Simulation summary

crystal  space group  system  functional  remark  result
orthorhombic InSbTe3  #62  atomically thin sheet, 2 layers  rVV10  -  hole effective mass (harmonic mean over directions) 0.620 mₑ
trigonal MgCd2Hf3N6  #157  -  DFT (r2SCAN)  -  hole effective mass (harmonic mean over directions) 0.456 mₑ; enthalpy of mixing ΔH_mix from the P3m1 end members MgHfN2 and CdHfN2 1.566 meV/atom
MgBe2Te3  Cc  -  r²SCAN+D3(BJ)  -  hole effective mass (harmonic mean over directions) 0.346 mₑ
monoclinic Ca2Bi2SbPO8  #8  -  DFT-PBEsol  doubtful  hole effective mass (harmonic mean over directions) 3.055 mₑ
orthorhombic ordered Cs0.25Rb0.25Li0.5Br  #44  -  DFT (LDA)  doubtful  hole effective mass (harmonic mean over directions) 0.999 mₑ
tetragonal ordered SrHf0.5Zr0.5O3  #83  -  DFT-PBEsol  -  hole effective mass (harmonic mean over directions) 1.217 mₑ; G_VRH 99.56 GPa; isotropic Young's modulus in the Voigt–Reuss–Hill (VRH) scheme 247.3 GPa; max. Γ phonon freq. (computed cell) 779.9 1/cm; median energy of optical transitions 8.224 eV; VRH Poisson's ratio 0.242
orthorhombic Cu2Al4AsPSe4  #21  -  BEEF-vdW  -  hole effective mass (harmonic mean over directions) 0.434 mₑ; G_VRH 31.39 GPa; isotropic Young's modulus in the Voigt–Reuss–Hill (VRH) scheme 81.05 GPa; max. Γ phonon freq. (computed cell) 411.9 1/cm; enthalpy of mixing ΔH_mix from the I-4m2 end members CuAl2AsSe2 and CuAl2PSe2 0.623 meV/atom; VRH Poisson's ratio 0.291
orthorhombic ScTaCo2Bi2  #31  -  DFT-PBEsol  doubtful  hole effective mass (harmonic mean over directions) 0.697 mₑ
triclinic ordered MgPbSe1.5Te0.5  #1  -  r²SCAN+SOC  -  hole effective mass (harmonic mean over directions) 0.310 mₑ
rhombohedral CdGa4Sb4S  #160  -  DFT (r2SCAN)  -  hole effective mass (harmonic mean over directions) 0.075 mₑ
K2AuBr5  C2/m  -  vdW-DF-cx  doubtful  hole effective mass (harmonic mean over directions) 0.393 mₑ
orthorhombic ordered FrBr0.8I0.2  #71  -  DFT (r2SCAN)  doubtful  hole effective mass (harmonic mean over directions) 1.353 mₑ
KLi2Sb  Pmmn  -  DFT-PBEsol  -  hole effective mass (harmonic mean over directions) 0.343 mₑ; G_VRH 11.69 GPa; isotropic Young's modulus in the Voigt–Reuss–Hill (VRH) scheme 28.69 GPa; max. Γ phonon freq. (computed cell) 398.2 1/cm; VRH Poisson's ratio 0.227; longitudinal wave speed c_L in a polycrystal 3.501 km/s
Sb4O2S2TeSe  Cm  -  rev-vdW-DF2  doubtful  hole effective mass (harmonic mean over directions) 0.445 mₑ
monoclinic ordered W0.5Mo0.5S1.5Se0.5  #12  atomically thin sheet, 3 layers  rVV10  -  hole effective mass (harmonic mean over directions) 0.828 mₑ
monoclinic Ba2CaAlGaP4  #8  -  TASK  -  hole effective mass (harmonic mean over directions) 0.859 mₑ
In3GaSbAs3  Pm  -  DFT (r2SCAN)  doubtful: the gap is so narrow that the bands may be inverted  hole effective mass (harmonic mean over directions) 0.181 mₑ
monoclinic Pb12S10TeSe  #12  -  DFT (r2SCAN)  doubtful  hole effective mass (harmonic mean over directions) 0.150 mₑ
rhombohedral Ca2HgI4  #166  atomically thin sheet, 2 layers  DFT (r2SCAN)  -  hole effective mass (harmonic mean over directions) 3.514 mₑ
monoclinic ordered Cs2Rb2Zn0.5Hg0.5Bi2  #12  -  hybrid DFT (HSE06)  doubtful  hole effective mass (harmonic mean over directions) 1.210 mₑ
orthorhombic CdSiAsP  #24  -  r²SCAN+D4  -  hole effective mass (harmonic mean over directions) 0.237 mₑ
rhombohedral HgAsP  #160  -  mTASK  -  hole effective mass (harmonic mean over directions) 0.283 mₑ
monoclinic ordered CsK0.5Rb0.5Te0.5Se2.5  #8  -  SCAN  -  hole effective mass (harmonic mean over directions) 2.181 mₑ
wurtzite AlAs  -  -  BLYP  -  hole effective mass (harmonic mean over directions) 0.259 mₑ
orthorhombic Sn3ZnO4  #38  atomically thin sheet, 2 layers  rVV10  -  hole effective mass (harmonic mean over directions) 1.259 mₑ
GaAl4P2As3  Imm2  -  MS0  -  hole effective mass (harmonic mean over directions) 0.299 mₑ
cubic IrSbTe  #198  -  MS2  -  hole effective mass (harmonic mean over directions) 0.268 mₑ
monoclinic ZnHg2SeTe2  #5  -  DFT (r2SCAN)  doubtful  hole effective mass (harmonic mean over directions) 0.546 mₑ
rhombohedral ZrS2  #166  atomically thin sheet, 3 layers  rVV10  -  hole effective mass (harmonic mean over directions) 0.282 mₑ
Na6OTe2  P-3m1  -  r²SCAN+D4  doubtful  hole effective mass (harmonic mean over directions) 1.057 mₑ
H2P2ZrO6  P-3  sheet, 1 layer  TASK  -  hole effective mass (harmonic mean over directions) 5.490 mₑ
monoclinic HgMg2S2Se  #8  -  DFT-PBEsol  -  hole effective mass (harmonic mean over directions) 0.262 mₑ; G_VRH 15.39 GPa; isotropic Young's modulus in the Voigt–Reuss–Hill (VRH) scheme 42.18 GPa; VRH Poisson's ratio 0.370; longitudinal wave speed c_L in a polycrystal 4.114 km/s; polycrystalline transverse sound velocity 1.868 km/s